Simulation summary

Calculations on CaTiPb2O6 [P4mm] (+0.75% biaxial strain in the (001) plane) with HSE06 hybrid DFT yield a calculated direct gap E_g,dir of 3.037 eV.
With HSE06+D3, we obtain for HfS4Sn [#12] ((100) biaxial strain, ε = +3%) a calculated direct gap E_g,dir of 1.275 eV, a strain energy of 18.85 meV/atom and an average in-plane stress (σ_xx + σ_yy)/2 (tensile > 0) of 4.185 GPa.
With PBE0, we obtain for C16H11N3 [P-1] a calculated direct gap E_g,dir of 3.339 eV.
Calculations on BSe [#166] with HSE06 hybrid DFT yield a calculated direct gap E_g,dir of 3.944 eV.
Calculations on C3GeSi2 [#8] ((100) biaxial strain, ε = -0.8%) with HSE06 hybrid DFT yield a calculated direct gap E_g,dir of 2.533 eV.
Calculations on AuLa5S8 [#82] with M05-2X yield a calculated direct gap E_g,dir of 4.831 eV.
Calculations on SiSn [P63mc] with HSE06 hybrid DFT yield a calculated direct gap E_g,dir of 0.939 eV, a Hill shear modulus of 43.03 GPa, a Young's modulus (Voigt–Reuss–Hill average) of 105.7 GPa, a single-crystal elastic constant C11 of 126.9 GPa, a single-crystal elastic constant C12 of 39.14 GPa and a single-crystal elastic constant C13 of 28.28 GPa.
Calculations on BiCsNa2 [#225] with HSE06 hybrid DFT yield a calculated direct gap E_g,dir of 0.553 eV and a m_h* (harmonic average over directions) of 0.135 m_e.